Simulation summary

(2×2)-O_hcp/Ru(0001) at θ_O = 0.25, surface Ru atom (bonded to 9 Ru, and to O and C of the adsorbate; 1.2 Å below the adsorbate-free surface's top heavy atom; one of 2 alike) beside the adsorbed product of the step Ru(dmbd)(CO)3 → Ru(dmbd)(CO)2* + CO* (dmbd = 2,3-dimethylbutadiene), coverage 0.99 per nm² | r²SCAN+rVV10 (remark: the product may have lower forms) | shortest bond length Ru-Ru 2.55 Å | longest bond length Ru-Ru 2.73 Å | bond length Ru-O (to the adsorbate) 2.18 Å | bond length Ru-C (to the adsorbate) 2.29 Å